Computed values

With scalar-relativistic Hartree-Fock, we obtain for an isolated pair of neutral As and Tl atoms (lowest electronic state found, relative to the separate atoms) (remark: not checked against measurements; lacks spin-orbit coupling, which matters here) an interaction energy (1.8 Å apart) of 7.861 eV, an interaction energy (2 Å apart) of 3.246 eV, an interaction energy (2.2 Å apart) of 1.125 eV and an interaction energy (2.4 Å apart) of 0.138 eV. Calculations on an isolated Ne⁰–Br⁰ atom pair (lowest state found, E(AB) − E(A) − E(B)) with scalar-relativistic r2SCAN (remark: not checked against measurements) yield an interaction energy (2.8 Å apart) of 0.018 eV.